First-principles data

an O vacancy with added 2 F near the interface of amorphous HfO2 on amorphous In2O3, 2.0 Å into the amorphous HfO2 from interface 1 | TASK (remark: one site in one model; shallow levels aren't counted) | stable charge with the Fermi level at the VBM of amorphous In2O3: 1 e | stable charge with the Fermi level at the CBM of amorphous In2O3: 0.00 e